Computed values

ordered Sn0.25Ge0.25Si0.5O2 (space group No. 35) (uniaxial strain ε = +3.6% along [100]) was studied in GGA-PBEsol, where its a equals 6.349 angstrom, its lattice constant b equals 6.299 angstrom, its c equals 5.701 angstrom, its crystallographic density D_x equals 5.470 g/cm^3, its average nearest-neighbor distance equals 1.815 angstrom and its min. Si–1NN distance equals 1.778 angstrom.